First-principles data

clean TiN(100) surface, MoO2Cl2 adsorbed on a full inhibitor layer of aniline (bound by aniline → C6H6N* + ½ H2; 4.5 per nm²), surface cell area 1.78 nm² | rev-vdW-DF2//r2SCAN+rVV10 (remark: not checked against measurements; it binds more strongly between the inhibitors; its electronic state is in doubt) | energy change on adsorption of the intact molecule (negative if bound) -0.35 eV
gas-phase dissociative ionization e⁻ + AlCl(OEt) → Al(OEt)⁺ + Cl + 2 e⁻ | r2SCAN-D4//ωB97X-D3(BJ) (remark: not checked against measurements) | 0 K thermochemical limit for the reaction 11.67 eV
wurtzite GaN (space group P63mc, no. 186), Mn-vacancy pair (MnGa–VGa), total spin moment of 2 μB in the -1 charge state and 3 μB in the -2 charge state | hybrid DFT (HSE06) (remark: the spin is unsure; may be a broken-symmetry spin state; the carrier changes its orbital on the way; from an extrapolated curve; such barriers missed their lab check, and real ones can be far lower) | classical electron capture barrier at charge -1 from the configuration coordinate diagram 0.20 eV | classical hole capture barrier at charge -2 from the configuration coordinate diagram 0.83 eV
tetragonal ZnIr5Mg2B2 (space group P4/mbm, no. 127), r2SCAN-relaxed structure | hybrid DFT (HSE06) | mean Fermi velocity v_F 8.52 ×10⁵ m/s
ZrCp(NMe2)3 adsorbed on hydroxylated monoclinic HfO2(-111), with 2.3 terminal OH, 2.3 bridging OH and 2.3 H2O per nm², 0.76 intact molecules per nm² | ωB97M-V//r2SCAN+rVV10 (remark: not checked against measurements) | ΔE_ads (negative means binding) -1.06 eV
amorphous form of Ga2O3, O atom (bonded to 3 Ga; to 2 Ga without the defect; 2.49 Å from the defect) at interstitial H (charge -1; as H on metal; nearest metals Ga at 1.6 Å, Ga at 2.3 Å, Ga at 2.6 Å, Ga at 2.7 Å and Ga at 3.1 Å) | DFT (r2SCAN) (remark: not checked against measurements; a learned potential made the glass; usually not the lowest form at this charge; includes a lasting rearrangement of the glass; without the cell's charged background, about 0.2 eV higher per unit of positive charge; with the core hole its sign may differ) | initial-state O 1s core-level binding energy shift relative to the O average in the defect-free film -0.50 eV | initial-state chemical shift of the O 1s XPS binding energy from the same atom's defect-free value 0.03 eV
Te on S's site in free-standing monolayer 1T-PtS2 | hybrid DFT (HSE06) (remark: such values missed their lab check) | (+/0) charge transition level above the VBM -0.16 eV | (+/0) charge transition level below the CBM 2.85 eV | ε(+1/0) vs. vacuum -7.18 eV
gas-phase dissociative electron attachment e⁻ + Sr(C5Me5)2 → Sr(C5Me5)⁻ + C5Me5 | ωB97M-V//ωB97X-D3(BJ) (remark: not checked against measurements) | 0 K thermochemical limit for the reaction 2.63 eV
one Hf atom on a freestanding ML h-BN membrane with a double-vacancy (DV) defect | HSE06+rVV10 on r2SCAN+rVV10 geometries (remark: not checked against measurements; leaving the opening costs more) | energy barrier for passing through the monolayer from the landing site 1.13 eV
originally unterminated anatase TiO2(101) in which 0.9 oxygen atoms per nm² have each been exchanged for 2 chlorine, 1.16 nm² supercell | r2SCAN+rVV10 | number of broken back bonds per cell 0.0
aqueous reaction H3PO4 + In(OH)2(OIn(OH)2(H2O))(H2O) → P(O)(OH)2(OIn(OH)2(H2O)) + In(OH)3(H2O), non-ionized species at 1 mol·L⁻¹ in pure water, solvent not modeled explicitly | LC-ωPBE-D3(BJ)/SMD//B3LYP-D4 (remark: checked against only a few measurements) | reaction Gibbs energy Δ_rG at 25 °C -13.2 kJ/mol
free pair of neutral argon and zirconium atoms, vs. E_cm, classical scattering on the repulsive part of V(r), lowest state found | scalar-relativistic MP2 (remark: not checked against measurements) | σ_m at 100 eV 4.26 Å² | σ_m at 300 eV 2.51 Å² | σ_m at 1000 eV 1.24 Å² | σ_m at 3000 eV 0.592 Å²